First-principles data

GGA-PBEsol predicts that monoclinic Fe$_4$CoNi (Pm) (+6.75% [100]/[010] shear strain) has an average distance from each atom to its closest neighbor of 2.382 Å, a minimum distance from Ni to its nearest neighbors of 2.403 Å and a distance from Ni to its farthest first-shell neighbor of 2.904 Å.
GGA-PBE predicts that Nb4CN3 (Pmm2) (+2.25% shear strain between [100] and [001]) has a D(E) averaged from about 0.4 eV below to about 0.4 eV above E$_F$ of 0.322 states/eV per atom, a strain energy of 3.496 meV atom⁻¹ and a shear stress τ of 4.418 GPa.